Relaxed structures from a DFT study of an As dangling bond (backed by one Al, one Ga and one In) near the interface of Al2O3 on As-terminated In0.5Ga0.5As(001)

They can include metastable forms and reference structures, such as a clean host or a free molecule. Learned potentials proposed many of the starting structures, and made any amorphous part.

A reaction's end (Al58As56ClGa24H5In24O81), relaxed in r2SCAN under constraints:
249
Lattice="11.849 0 0 0 11.7451 0 -0.5169 -0.4714 31.2563" pbc="T T T"
As 4.017 4.379 0.106
H 6.328 5.334 0.056
H 4.919 5.687 0.157
As 1.976 1.61 0.344
As 8.328 7.78 0.311
As 7.99 1.766 0.373
As 10.769 4.852 0.447
As 0.811 6.467 0.496
As 3.6 9.402 0.617
As 9.796 9.704 0.688
In 5.929 8.68 1.523
In -0.021 2.72 1.623
Ga 2.875 11.522 1.637
In 5.913 2.785 1.76
Ga 8.611 11.609 1.82
Ga 2.697 5.564 1.936
In 0.025 8.574 1.906
Ga 9.201 5.982 1.982
As 4.295 7.112 3.115
As 4.281 1.266 3.165
As 10.179 1.298 3.157
As 7.529 4.399 3.164
As 7.341 10.078 3.284
As 1.542 10.171 3.28
As 1.465 4.054 3.381
As 10.327 7.329 3.611
Ga 8.819 2.808 4.617
Ga 2.939 8.613 4.63
Ga 2.96 2.702 4.742
In 5.825 5.696 4.705
In 11.724 11.59 4.718
Ga 8.759 8.726 4.84
In 5.823 11.616 4.754
In 0.001 5.633 4.873
As 7.469 1.349 6.147
As 1.535 1.267 6.185
As 4.277 4.203 6.201
As 10.13 4.207 6.211
As 1.595 7.203 6.195
As 7.386 7.191 6.205
As 4.23 10.097 6.172
As 10.154 10.169 6.255
In -0.072 2.748 7.645
Ga 2.906 5.699 7.638
Ga 8.762 5.72 7.648
Ga 8.792 -0.103 7.664
In 5.864 2.751 7.679
In -0.075 8.636 7.655
In 5.818 8.666 7.689
Ga 2.864 11.541 7.66
As 4.236 1.277 9.125
As 10.16 1.32 9.128
As 1.503 4.262 9.093
As 7.413 4.27 9.142
As 4.226 7.158 9.121
As 10.132 7.183 9.113
As 1.501 10.105 9.146
As 7.424 10.166 9.118
Ga 2.858 2.783 10.548
In -0.11 -0.16 10.594
In 5.835 -0.158 10.639
Ga 8.8 2.801 10.563
In -0.147 5.678 10.574
In 5.782 5.707 10.623
Ga 2.849 8.595 10.583
Ga 8.774 8.689 10.582
As 1.457 1.374 12.017
As 1.429 7.15 12.033
As 7.377 7.216 12.033
As 4.25 10.034 12.026
As 7.433 1.391 12.051
As 4.184 4.218 12.085
As 10.142 4.197 12.083
As 10.143 10.147 12.073
Ga 2.849 -0.174 13.324
Ga 8.716 5.702 13.431
Ga 8.82 -0.035 13.507
Ga 2.725 5.647 13.507
In -0.131 8.631 13.533
In -0.11 2.768 13.629
In 5.847 2.82 13.583
In 5.813 8.617 13.627
As 4.177 1.234 14.809
As 1.472 10.241 14.834
As 10.018 7.134 14.899
As 7.468 10.259 14.911
As 4.053 7.095 14.953
As 7.355 4.414 15.069
As 10.169 1.331 15.17
As 1.431 4.235 15.168
Ga 2.883 8.841 16.283
Ga 8.832 8.774 16.344
In 5.664 -0.219 16.371
Ga 2.808 2.499 16.427
Ga 8.727 2.928 16.476
In 11.56 5.77 16.508
In -0.057 -0.251 16.633
In 5.554 5.701 16.604
As 0.797 7.958 17.521
As 6.612 7.969 17.512
H 8.435 0.329 17.743
As 2.141 0.571 17.812
As 7.329 1.366 17.754
As 4.567 3.496 17.789
As 4.693 9.597 17.867
As 10.687 9.45 17.961
As 9.962 4.518 18.236
H 1.137 7.679 18.971
Al 2.97 3.97 19.421
O 9.567 -0.259 19.726
O 1.365 4.672 19.715
Al -0.202 3.74 19.837
O 6.845 5.903 19.817
Al 6.888 7.853 19.909
O -0.039 1.951 19.95
Al 8.6 5.721 19.969
Al 1.542 1.055 20.092
Al 7.429 1.75 20.178
O 6.902 9.621 20.191
O 4.483 0.379 20.296
O 8.738 7.496 20.401
Al 10.362 1.038 20.48
O 9.099 2.328 20.504
O 3.775 5.187 20.538
Al 8.288 10.678 20.52
Al 5.577 10.831 20.595
Al 4.476 1.999 20.717
O 2.7 2.523 20.658
O 6.08 2.822 20.682
O 7.08 0.178 20.935
Al 5.435 5.758 20.863
Al 2.078 5.87 21.006
O 5.414 7.524 21.071
O 1.11 -0.114 21.299
O 2.587 7.543 21.395
O 11.095 3.879 21.549
O 0.333 6.42 21.545
O 8.7 4.97 21.598
Al 9.801 8.264 21.663
O -0.357 8.912 21.856
O 9.079 9.888 21.889
Al 9.286 3.326 21.989
Al 4.103 8.326 21.994
O 4.678 10.048 21.987
O 10.459 0.719 22.256
Al 6.145 3.346 22.441
O 6.198 5.146 22.391
Al 1.029 7.858 22.388
Al 0.598 10.415 22.389
O 4.389 2.675 22.462
O 1.924 4.778 22.453
O 7.751 2.552 22.636
Al 2.668 3.207 22.65
Al 0.122 5.02 22.575
Al 7.883 5.917 22.918
O 9.25 7.18 22.988
O 1.864 9.395 23.055
O 1.193 2.433 23.237
Al 9.682 10.868 23.236
Al 11.37 1.839 23.295
O 10.053 2.985 23.628
Al 4.737 10.986 23.552
O 4.066 7.721 23.699
O 5.838 0.75 23.757
O 11.363 10.754 23.845
O 8.429 0.069 24.035
Al 7.398 1.517 24.041
O 3.482 0.526 24.064
O 1.202 7.243 24.065
O 11.35 5.194 24.243
O 7.056 7.087 24.203
O 6.083 3.152 24.294
O 6.074 10.009 24.342
Al 4.58 1.96 24.41
O 8.27 4.86 24.374
O 3.175 3.337 24.54
O 8.998 9.474 24.517
Al 8.764 7.748 24.618
Al 2.53 8.537 24.552
Al 9.916 4.273 24.843
Al 5.365 7.189 24.76
O 3.697 9.976 24.825
Al 7.645 10.475 24.944
O -0.071 1.439 24.982
Al 1.468 2.459 25.114
Al 6.655 4.606 25.119
O 5.102 5.479 25.249
Al 0.797 5.967 25.294
Al -0.182 -0.235 25.413
Al 2.954 -0.271 25.623
Al 3.562 4.645 25.731
O 7.773 1.647 25.875
O 2.49 5.972 25.891
O 9.5 7.023 25.98
Al 5.25 9.857 25.963
O 1.291 10.826 26.024
O 0.898 3.844 26.069
O 2.402 1.366 26.164
O 4.87 2.05 26.258
O 5.282 8.094 26.29
O 2.16 8.499 26.308
O 9.818 3.423 26.385
O 10.272 0.074 26.498
Al 9.418 1.659 26.614
O 7.037 10.262 26.575
O 6.803 4.1 26.771
O 0.274 6.701 26.836
O 4.366 11.169 26.811
Al 6.466 2.355 26.866
Al 10.6 7.556 27.205
O 11.105 9.275 27.258
O 3.277 3.876 27.35
Al 2.092 7.033 27.419
Al 1.088 9.6 27.375
Al 3.387 2.068 27.46
Al 1.067 3.725 27.84
Al 5.168 7.633 28.028
Al 10.527 10.825 27.998
Al 9.649 3.752 28.207
O 3.765 6.577 28.215
Al 7.601 10.067 28.248
O 9.236 1.998 28.362
O 1.702 2.14 28.449
Al 6.71 4.871 28.376
O 8.328 8.529 28.413
O 6.54 6.612 28.48
O 0.32 11.143 28.519
O 6.754 2.148 28.588
O 11.31 4.141 28.588
O 8.477 5.006 28.626
Al 4.662 11.263 28.578
O 1.62 5.335 28.655
O 1.718 8.456 28.661
O 4.665 9.196 28.717
O 8.952 11.172 28.711
O 4.309 1.369 28.845
O 10.356 6.822 28.829
Al 3.492 4.925 28.865
O 6.451 11.256 28.947
O 5.182 4.167 28.977
Al 8.438 6.906 29.067
O 2.878 11.024 29.061
Al 7.867 0.849 29.242
Al 1.503 0.504 29.293
Al -0.126 5.732 29.349
Al 3.032 9.287 29.545
Al 5.376 2.492 29.725
H 9.623 9.53 30.508
Cl 7.034 4.401 31.017

A reaction's end (Al58As56ClGa24H5In24O81), relaxed in r2SCAN:
249
Lattice="11.849 0 0 0 11.7451 0 -0.5169 -0.4714 31.2563" pbc="T T T"
As 7.845 2.018 0.197
As 8.259 7.833 0.269
As 1.491 1.14 0.37
As 10.867 5.026 0.442
H 2.62 2.126 0.485
As 0.941 6.652 0.497
As 3.556 9.341 0.639
As 9.762 9.779 0.638
As 5.212 5.814 0.965
In 5.844 8.55 1.616
Ga 8.528 0.03 1.74
In -0.027 2.951 1.747
In 5.923 3.254 1.747
Ga 2.916 11.412 1.782
Ga 9.162 6.093 1.901
In 0.014 8.688 1.921
Ga 2.945 6.023 2.01
As 4.308 1.459 3.031
As 10.11 1.463 3.129
As 7.31 10.175 3.208
As 1.662 4.29 3.288
As 7.608 4.579 3.267
As 1.484 10.243 3.416
As 10.297 7.412 3.569
As 4.214 7.492 3.563
In 5.809 0.018 4.657
In 11.672 0.027 4.717
Ga 2.983 2.82 4.705
Ga 8.83 2.958 4.689
In 0.046 5.75 4.798
In 5.847 5.878 4.805
Ga 8.771 8.871 4.798
Ga 2.836 8.861 4.973
As 7.442 1.46 6.136
As 1.53 1.425 6.169
As 4.282 4.308 6.212
As 10.194 4.355 6.224
As 7.434 7.366 6.247
As 10.141 10.303 6.249
As 1.5 7.294 6.316
As 4.257 10.367 6.277
Ga 2.855 0.006 7.723
Ga 8.771 0.015 7.662
In -0.053 2.884 7.672
In 5.861 2.863 7.695
Ga 2.897 5.793 7.669
Ga 8.798 5.856 7.661
In 5.824 8.821 7.713
In 11.709 8.772 7.719
As 10.161 1.431 9.119
As 1.515 4.367 9.144
As 7.432 4.384 9.133
As 4.234 7.276 9.114
As 4.238 1.436 9.19
As 10.113 7.303 9.178
As 1.498 10.24 9.151
As 7.434 10.292 9.156
In -0.122 -0.05 10.606
Ga 2.863 2.909 10.612
Ga 8.805 2.905 10.563
In -0.145 5.787 10.601
In 5.791 5.816 10.615
Ga 2.847 8.708 10.576
Ga 8.757 8.8 10.631
In 5.831 -0.045 10.665
As 1.456 1.466 12.039
As 1.44 7.258 12.039
As 4.252 10.123 12.031
As 7.446 1.493 12.063
As 4.205 4.34 12.114
As 10.145 4.29 12.094
As 7.371 7.305 12.06
As 10.152 10.245 12.1
Ga 2.846 -0.098 13.33
Ga 8.717 5.783 13.447
Ga 8.821 0.052 13.523
Ga 2.729 5.756 13.518
In -0.114 2.854 13.64
In 5.856 2.91 13.595
In -0.126 8.714 13.552
In 5.804 8.701 13.642
As 4.19 1.302 14.801
As 10.03 7.203 14.917
As 1.489 10.309 14.852
As 7.472 10.329 14.92
As 4.053 7.185 14.976
As 7.37 4.485 15.086
As 10.177 1.403 15.176
As 1.44 4.319 15.163
Ga 2.887 8.909 16.322
In 5.669 -0.151 16.376
Ga 2.823 2.581 16.405
Ga 8.841 8.845 16.354
Ga 8.737 2.984 16.483
In 11.571 5.826 16.522
In -0.05 -0.185 16.632
In 5.547 5.757 16.6
As 0.806 8.014 17.537
As 6.629 8.005 17.513
H 8.451 0.37 17.723
As 7.345 1.409 17.748
As 2.16 0.64 17.784
As 4.596 3.538 17.761
As 4.735 9.651 17.89
As 10.702 9.514 17.971
As 9.995 4.514 18.229
H 1.144 7.738 18.988
Al 2.985 3.905 19.413
O 9.546 -0.295 19.728
O 1.378 4.61 19.71
Al -0.193 3.69 19.831
O 6.856 5.849 19.792
O -0.04 1.902 19.943
Al 6.897 7.796 19.902
Al 8.611 5.67 19.954
Al 1.55 1.018 20.078
Al 7.425 1.714 20.177
O 6.909 9.554 20.212
O 4.437 0.311 20.314
O 8.749 7.44 20.382
Al 10.362 0.992 20.477
O 9.103 2.287 20.495
O 3.782 5.115 20.545
Al 8.273 10.631 20.522
Al 5.549 10.755 20.538
O 2.707 2.473 20.666
O 6.051 2.761 20.686
Al 4.463 1.918 20.764
Al 5.445 5.687 20.839
O 7.051 0.129 20.889
Al 2.089 5.796 21.001
O 5.418 7.453 21.05
O 1.106 -0.172 21.259
O 2.592 7.477 21.36
O 11.101 3.818 21.549
O 0.339 6.354 21.53
O 8.704 4.914 21.581
Al 9.804 8.204 21.646
O -0.351 8.855 21.82
O 9.086 9.828 21.874
Al 9.295 3.277 21.985
Al 4.108 8.254 21.971
O 4.684 9.969 21.962
O 10.459 0.671 22.254
Al 1.039 7.808 22.339
Al 6.141 3.284 22.443
O 6.202 5.08 22.375
Al 0.612 10.358 22.355
O 4.381 2.605 22.487
O 1.924 4.716 22.458
O 7.752 2.492 22.605
Al 0.127 4.962 22.57
Al 2.659 3.147 22.677
Al 7.879 5.851 22.898
O 9.243 7.118 22.97
O 1.882 9.341 23.015
Al 9.698 10.795 23.216
Al 11.36 1.787 23.304
O 1.189 2.356 23.253
Al 4.755 10.906 23.522
O 10.049 2.941 23.639
O 5.853 0.682 23.717
O 4.062 7.642 23.673
O 11.377 10.678 23.815
O 8.429 -0.026 23.995
O 3.496 0.425 24.039
Al 7.424 1.432 23.99
O 1.204 7.208 24.018
O 11.369 5.127 24.245
O 7.041 7.009 24.186
O 6.089 3.087 24.293
O 6.084 9.937 24.33
Al 4.578 1.871 24.382
O 8.264 4.796 24.355
O 3.168 3.249 24.55
Al 2.536 8.47 24.526
O 9.01 9.389 24.518
Al 8.749 7.667 24.603
Al 5.349 7.112 24.745
O 3.711 9.884 24.807
Al 9.911 4.239 24.861
Al 7.657 10.395 24.933
O -0.097 1.355 24.987
Al 1.463 2.357 25.139
Al 6.644 4.562 25.098
O 5.079 5.408 25.231
Al 0.781 5.983 25.247
Al -0.175 -0.33 25.393
Al 2.965 -0.377 25.602
Al 3.552 4.552 25.742
O 7.842 1.606 25.789
O 2.445 5.848 25.868
Al 5.259 9.77 25.947
O 9.457 6.89 25.951
O 1.293 10.707 25.995
O 2.425 1.248 26.138
O 0.903 3.677 26.142
O 4.881 1.918 26.212
O 5.287 8.01 26.282
O 2.174 8.366 26.286
O 9.809 3.397 26.412
O 10.269 -0.025 26.469
Al 9.473 1.603 26.572
O 7.044 10.189 26.566
Al 6.491 2.274 26.73
O 6.773 4.039 26.753
O 0.226 6.667 26.767
O 4.356 11.046 26.819
Al 10.541 7.451 27.186
O 11.077 9.162 27.214
Al 1.072 9.443 27.319
Al 3.409 1.949 27.445
O 3.393 3.77 27.376
Al 2.056 6.872 27.434
Al 1.037 3.61 27.894
Al 5.155 7.526 28.016
Al 10.517 10.709 27.952
O 3.787 6.425 28.19
Al 7.603 9.95 28.24
O 9.291 1.879 28.337
Al 9.638 3.649 28.254
O 1.667 1.955 28.384
O 6.798 1.955 28.402
Al 6.701 4.771 28.369
O 8.35 8.413 28.364
O 6.544 6.511 28.456
O 0.308 10.998 28.487
O 1.553 5.321 28.553
O 1.714 8.348 28.639
Al 4.67 11.136 28.585
O 11.298 4.011 28.668
O 4.64 9.073 28.732
O 8.956 11.062 28.687
O 4.338 1.246 28.827
O 8.415 4.827 28.79
O 10.316 6.678 28.796
Al 3.565 4.787 28.898
O 6.457 11.11 28.981
Al 8.419 6.811 29.099
O 2.881 10.931 29.096
Al 1.483 0.363 29.218
Al 7.915 0.758 29.163
O 5.32 4.014 29.179
Al -0.149 5.636 29.389
Al 3.005 9.181 29.548
Al 5.538 2.262 29.65
Cl 2.724 3.55 30.499
H 9.695 9.537 30.472
H 4.358 5.662 30.76

A reaction's end (Al58As56ClGa24H5In24O81), relaxed in r2SCAN:
249
Lattice="11.849 0 0 0 11.7451 0 -0.5169 -0.4714 31.2563" pbc="T T T"
H 5.145 11.557 0.053
As 0.823 0.687 0.186
As 8.068 1.982 0.197
As 8.143 7.73 0.281
As 10.667 4.798 0.423
As 0.829 6.283 0.547
As 3.386 9.353 0.66
As 9.702 9.643 0.658
As 3.799 3.172 1.048
In 5.73 8.641 1.527
In 11.744 2.692 1.587
Ga 2.526 11.438 1.608
In 6.253 3.267 1.684
In 0.016 8.488 1.808
Ga 8.577 11.679 1.776
Ga 9.121 5.999 1.898
Ga 2.739 5.277 2.099
As 3.857 1.443 2.908
As 10.081 1.333 3.178
As 4.171 7.066 3.158
As 7.18 10.171 3.17
As 1.373 10.088 3.335
As 7.64 4.547 3.358
As 1.177 4.056 3.49
As 10.19 7.402 3.525
In 5.651 0.048 4.541
Ga 8.799 2.802 4.709
Ga 2.823 8.594 4.651
In 11.575 11.559 4.72
Ga 2.693 2.701 4.774
In 5.708 5.724 4.761
Ga 8.603 8.782 4.766
In 11.623 5.733 4.896
As 7.306 1.383 6.107
As 4.132 10.212 6.062
As 1.364 1.237 6.223
As 4.131 4.179 6.179
As 1.47 7.208 6.21
As 7.281 7.247 6.202
As 9.995 10.166 6.245
As 10.026 4.25 6.299
Ga 8.643 -0.087 7.637
Ga 2.8 5.705 7.629
In 5.707 8.77 7.628
In 5.737 2.783 7.681
In 11.685 2.778 7.691
Ga 8.635 5.769 7.68
In 11.656 8.664 7.651
Ga 2.764 11.555 7.651
As 4.134 1.292 9.124
As 10.03 1.335 9.105
As 1.426 4.283 9.115
As 7.29 4.299 9.145
As 4.134 7.215 9.062
As 10.034 7.213 9.127
As 1.402 10.124 9.133
As 7.315 10.196 9.124
In 5.742 -0.122 10.646
In 11.643 -0.125 10.572
Ga 2.784 2.804 10.56
Ga 8.7 2.828 10.552
In 11.618 5.707 10.577
In 5.677 5.772 10.602
Ga 2.761 8.616 10.563
Ga 8.683 8.721 10.586
As 1.377 1.39 12.009
As 7.356 1.416 12.05
As 1.359 7.173 12.025
As 7.296 7.24 12.032
As 4.166 10.049 12.013
As 10.064 4.212 12.068
As 4.118 4.255 12.078
As 10.069 10.173 12.066
Ga 2.78 -0.154 13.316
Ga 8.652 5.721 13.418
Ga 8.756 -0.008 13.501
Ga 2.662 5.677 13.502
In -0.193 8.662 13.524
In -0.174 2.797 13.62
In 5.791 2.862 13.579
In 5.743 8.653 13.622
As 4.132 1.255 14.788
As 1.418 10.258 14.831
As 3.996 7.123 14.946
As 9.963 7.151 14.883
As 7.408 10.286 14.905
As 7.318 4.436 15.07
As 10.121 1.348 15.161
As 1.38 4.258 15.153
Ga 8.778 8.792 16.323
Ga 2.844 8.869 16.285
In 5.615 -0.187 16.378
Ga 2.782 2.532 16.408
Ga 8.696 2.941 16.476
In 11.521 5.798 16.49
In -0.096 -0.225 16.63
In 5.511 5.732 16.584
As 0.75 7.983 17.512
As 6.579 7.983 17.507
H 8.415 0.336 17.734
As 4.569 3.522 17.741
As 2.125 0.588 17.774
As 7.311 1.378 17.769
As 10.635 9.471 17.938
As 4.666 9.612 17.87
As 9.985 4.521 18.243
H 1.07 7.688 18.963
Al 3.019 3.965 19.424
O 9.622 -0.215 19.727
O 1.417 4.682 19.732
Al -0.158 3.772 19.847
O 6.887 5.909 19.811
O 0.005 1.988 19.942
Al 6.928 7.862 19.897
Al 8.639 5.724 19.969
Al 1.584 1.088 20.059
Al 7.469 1.768 20.194
O 6.957 9.637 20.167
O 4.54 0.378 20.305
O 8.78 7.5 20.39
Al 10.414 1.079 20.485
O 9.14 2.358 20.513
O 3.832 5.177 20.544
Al 8.35 10.69 20.497
O 2.756 2.513 20.614
Al 5.645 10.845 20.608
O 6.101 2.818 20.706
Al 4.502 1.986 20.763
O 7.146 0.186 20.945
Al 5.484 5.765 20.863
Al 2.143 5.856 21.019
O 5.465 7.535 21.067
O 1.153 -0.085 21.259
O 2.65 7.535 21.373
O 11.155 3.883 21.577
O 8.749 4.98 21.602
O 0.396 6.412 21.564
Al 9.863 8.262 21.641
O -0.287 8.923 21.8
O 9.147 9.889 21.859
Al 9.344 3.345 22.009
Al 4.154 8.342 21.986
O 4.756 10.055 21.996
O 10.514 0.769 22.265
Al 1.096 7.884 22.335
Al 0.676 10.429 22.337
O 6.245 5.154 22.394
O 4.412 2.685 22.491
Al 6.183 3.355 22.46
O 1.991 4.788 22.488
O 7.803 2.579 22.637
Al 0.189 5.018 22.604
Al 2.723 3.234 22.775
Al 7.93 5.923 22.918
O 9.32 7.175 22.974
O 1.971 9.427 22.978
Al 9.761 10.874 23.19
Al 11.423 1.871 23.329
O 1.254 2.436 23.312
Al 4.814 10.999 23.556
O 5.905 0.772 23.714
O 10.109 3.025 23.671
O 4.119 7.732 23.691
O 11.437 10.74 23.786
O 8.497 0.043 23.988
Al 7.489 1.494 23.997
O 1.222 7.353 24.038
O 3.552 0.527 24.11
O 7.115 7.106 24.189
O 6.12 3.167 24.309
O 11.445 5.194 24.29
O 6.166 10.045 24.345
Al 4.651 1.95 24.431
O 8.309 4.877 24.391
Al 2.599 8.595 24.516
O 9.096 9.456 24.505
O 3.24 3.304 24.619
Al 8.841 7.735 24.607
Al 5.421 7.204 24.755
O 3.797 9.979 24.822
Al 9.962 4.323 24.896
Al 7.753 10.461 24.938
O -0.037 1.4 25.004
Al 6.686 4.623 25.13
Al 1.535 2.376 25.219
O 5.136 5.502 25.249
Al 0.798 6.144 25.259
Al -0.115 -0.294 25.373
Al 3.047 -0.301 25.666
O 7.92 1.673 25.789
Al 3.615 4.639 25.792
O 2.44 5.879 25.846
O 9.591 6.968 25.945
O 1.374 10.737 25.907
Al 5.36 9.863 25.962
O 2.481 1.291 26.286
O 4.965 1.941 26.253
O 0.968 3.633 26.26
O 5.395 8.113 26.287
O 2.246 8.442 26.266
O 9.867 3.471 26.439
O 10.333 0.019 26.458
Al 9.567 1.667 26.559
O 7.157 10.253 26.572
Al 6.575 2.307 26.765
O 6.802 4.077 26.777
O 0.31 6.717 26.864
O 4.431 11.075 26.882
Al 10.6 7.53 27.252
O 11.165 9.231 27.26
Al 1.162 9.547 27.317
O 3.546 3.857 27.425
Al 2.152 6.982 27.387
Al 3.529 2.03 27.536
Al 1.118 3.628 27.985
O 3.854 6.523 27.994
Al 5.232 7.61 28.009
Al 10.659 10.812 27.969
Al 7.726 9.981 28.235
O 9.413 1.905 28.333
Al 9.709 3.691 28.294
O 0.498 11.119 28.348
O 6.931 1.995 28.427
Al 6.734 4.788 28.4
O 8.411 8.409 28.354
O 6.569 6.53 28.456
O 1.895 2.118 28.634
O 1.796 8.413 28.618
O 11.368 4.073 28.702
O 1.715 5.259 28.673
O 9.085 11.074 28.704
Al 4.766 11.168 28.657
O 8.46 4.873 28.778
O 10.376 6.717 28.845
O 4.71 9.117 28.805
O 4.481 1.283 28.879
Al 3.653 4.99 28.892
O 6.584 11.136 28.981
Al 8.448 6.813 29.109
Al 8.054 0.777 29.158
O 5.386 4.002 29.248
O 2.978 10.998 29.188
Al 1.573 0.439 29.354
Al -0.049 5.689 29.388
Al 3.051 9.233 29.59
Al 5.689 2.269 29.709
H 9.482 9.458 30.468
Cl 3.815 5.714 30.934
H 5.257 -0.254 31.209

A reaction's end (Al58As56ClGa24H5In24O81), relaxed in r2SCAN:
249
Lattice="11.849 0 0 0 11.7451 0 -0.5169 -0.4714 31.2563" pbc="T T T"
As 7.948 2.078 0.215
As 4.073 4.506 0.192
As 1 0.845 0.252
Cl 5.73 6.088 0.279
As 8.215 7.854 0.264
As 10.623 4.859 0.423
As 0.66 6.476 0.503
As 3.584 9.605 0.673
As 9.712 9.79 0.652
In 11.778 2.807 1.602
In 5.837 8.789 1.597
In 5.783 2.901 1.736
Ga 2.694 11.62 1.682
Ga 8.57 0.043 1.763
Ga 2.619 5.688 1.939
Ga 9.023 6.015 1.877
In 11.762 8.634 1.897
As 4.146 1.352 3.119
As 7.409 4.46 3.128
As 10.093 1.427 3.152
As 4.165 7.245 3.177
As 7.315 10.216 3.249
As 1.428 10.19 3.317
As 1.41 4.123 3.354
As 10.179 7.336 3.534
Ga 8.695 2.874 4.611
Ga 2.863 2.765 4.748
In 5.707 5.762 4.679
Ga 2.798 8.665 4.698
In 11.6 11.641 4.693
In 5.691 11.663 4.7
In 11.726 5.68 4.82
Ga 8.689 8.782 4.805
As 7.34 1.395 6.116
As 1.431 1.313 6.163
As 4.189 4.257 6.198
As 10.031 4.257 6.194
As 1.459 7.219 6.207
As 7.295 7.25 6.169
As 4.138 10.156 6.174
As 10.06 10.215 6.244
Ga 8.682 -0.057 7.637
In 11.684 2.798 7.629
Ga 2.805 5.736 7.637
Ga 8.673 5.778 7.625
In 5.773 2.802 7.675
In 5.735 8.713 7.675
In 11.674 8.684 7.659
Ga 2.774 11.601 7.652
As 4.152 1.324 9.121
As 10.071 1.356 9.101
As 1.418 4.292 9.092
As 7.337 4.316 9.126
As 4.144 7.199 9.103
As 10.042 7.224 9.11
As 1.422 10.148 9.134
As 7.343 10.205 9.111
Ga 2.783 2.821 10.55
Ga 8.728 2.842 10.545
In 5.758 -0.115 10.628
In 11.66 -0.116 10.577
In 11.626 5.721 10.565
In 5.707 5.752 10.609
Ga 2.777 8.637 10.57
Ga 8.695 8.728 10.58
As 1.391 1.4 12.011
As 7.373 1.424 12.038
As 1.367 7.184 12.022
As 7.31 7.245 12.03
As 4.186 10.065 12.015
As 10.08 4.226 12.072
As 4.125 4.252 12.079
As 10.081 10.178 12.065
Ga 2.792 -0.145 13.319
Ga 8.66 5.729 13.423
Ga 8.763 -0.005 13.497
Ga 2.672 5.684 13.498
In -0.186 8.665 13.527
In -0.164 2.803 13.62
In 5.797 2.854 13.575
In 5.754 8.653 13.621
As 4.14 1.256 14.799
As 1.43 10.261 14.833
As 4.006 7.124 14.949
As 9.972 7.153 14.892
As 7.418 10.285 14.906
As 7.321 4.433 15.069
As 10.129 1.35 15.158
As 1.39 4.261 15.155
Ga 8.787 8.794 16.331
Ga 2.848 8.866 16.29
In 5.623 -0.194 16.378
Ga 2.782 2.532 16.415
Ga 8.699 2.939 16.473
In 11.527 5.793 16.497
In -0.091 -0.226 16.629
In 5.516 5.725 16.589
As 0.757 7.98 17.517
As 6.583 7.978 17.513
H 8.42 0.332 17.731
As 2.123 0.592 17.789
As 7.316 1.372 17.764
As 4.562 3.513 17.763
As 10.646 9.472 17.947
As 4.673 9.609 17.877
As 9.979 4.508 18.24
H 1.085 7.692 18.969
Al 2.996 3.953 19.432
O 9.591 -0.245 19.734
O 1.394 4.663 19.74
O 6.867 5.891 19.815
Al -0.178 3.745 19.853
Al 6.91 7.841 19.904
O -0.013 1.958 19.959
Al 8.622 5.704 19.964
Al 1.567 1.06 20.081
Al 7.458 1.745 20.189
O 6.932 9.611 20.186
O 4.505 0.36 20.306
O 8.765 7.479 20.39
Al 10.393 1.045 20.491
O 9.129 2.331 20.514
Al 8.319 10.667 20.513
O 3.809 5.163 20.553
Al 5.609 10.819 20.6
Al 4.493 1.973 20.749
O 2.732 2.505 20.656
O 6.093 2.801 20.698
O 7.112 0.166 20.939
Al 5.464 5.743 20.868
Al 2.117 5.842 21.031
O 5.444 7.511 21.078
O 1.138 -0.119 21.278
O 2.623 7.519 21.395
O 11.133 3.868 21.577
O 8.729 4.954 21.592
O 0.374 6.392 21.586
Al 9.841 8.24 21.646
O -0.311 8.895 21.83
O 9.122 9.864 21.87
Al 9.329 3.322 22.008
Al 4.132 8.315 21.999
O 4.722 10.032 21.997
O 10.492 0.726 22.269
O 6.23 5.128 22.397
Al 1.071 7.853 22.377
Al 0.65 10.401 22.362
O 4.409 2.653 22.487
Al 6.172 3.328 22.453
O 1.973 4.761 22.488
O 7.788 2.545 22.633
Al 0.173 4.989 22.615
Al 2.699 3.19 22.714
Al 7.917 5.896 22.91
O 9.285 7.157 22.975
O 1.93 9.394 23.024
Al 9.734 10.84 23.21
Al 11.402 1.832 23.327
O 1.228 2.41 23.286
Al 4.788 10.967 23.561
O 5.884 0.736 23.732
O 10.094 2.991 23.665
O 4.095 7.706 23.703
O 11.409 10.717 23.813
O 8.466 0.011 23.997
Al 7.466 1.469 24.001
O 3.527 0.499 24.098
O 1.218 7.298 24.078
O 7.088 7.056 24.213
O 6.11 3.141 24.302
O 11.428 5.168 24.299
O 6.13 9.994 24.35
Al 4.626 1.93 24.414
O 8.306 4.846 24.369
O 9.058 9.428 24.519
O 3.21 3.284 24.591
Al 8.811 7.706 24.613
Al 2.574 8.554 24.554
Al 5.391 7.172 24.766
O 3.762 9.952 24.835
Al 9.95 4.287 24.891
Al 7.711 10.434 24.943
O -0.041 1.382 25.002
Al 6.676 4.614 25.097
Al 1.516 2.378 25.187
O 5.111 5.466 25.248
Al 0.801 6.074 25.304
Al -0.134 -0.305 25.393
Al 3.016 -0.315 25.655
O 7.892 1.65 25.793
Al 3.59 4.604 25.773
O 2.463 5.885 25.907
O 9.575 6.944 25.943
O 1.351 10.725 25.943
Al 5.318 9.829 25.971
O 4.934 1.957 26.242
O 0.949 3.67 26.209
O 2.45 1.286 26.256
O 5.331 8.071 26.301
O 2.236 8.422 26.319
O 9.848 3.441 26.437
O 10.31 0.015 26.47
Al 9.521 1.647 26.585
O 7.107 10.233 26.579
Al 6.549 2.315 26.748
O 6.826 4.079 26.744
O 0.295 6.693 26.893
O 4.42 11.095 26.855
Al 10.58 7.528 27.238
O 11.15 9.225 27.259
Al 1.142 9.536 27.35
O 3.472 3.825 27.402
Al 3.493 2.011 27.508
Al 2.143 6.956 27.456
Al 1.088 3.634 27.946
Al 5.2 7.587 28.034
Al 10.613 10.795 27.977
O 3.84 6.474 28.187
Al 7.687 9.985 28.242
Al 9.679 3.685 28.288
Al 6.746 4.829 28.344
O 8.43 8.439 28.337
O 9.37 1.908 28.357
O 6.888 1.981 28.408
O 6.592 6.566 28.435
O 0.44 11.11 28.393
O 1.839 2.111 28.585
Al 4.744 11.193 28.622
O 11.341 4.072 28.677
O 1.674 5.262 28.675
O 1.781 8.418 28.67
O 9.039 11.089 28.706
O 8.453 4.884 28.771
O 10.344 6.726 28.828
O 4.687 9.123 28.768
O 4.439 1.303 28.877
Al 3.615 4.843 28.924
O 6.538 11.135 28.999
O 5.381 4.031 29.127
Al 8.447 6.848 29.104
O 2.949 11.02 29.119
Al 7.991 0.776 29.19
Al 1.546 0.452 29.325
Al -0.094 5.696 29.349
Al 3.058 9.279 29.581
Al 5.655 2.314 29.678
H 2.632 6.408 30.505
H 9.62 9.556 30.486
H 2.811 7.032 30.888
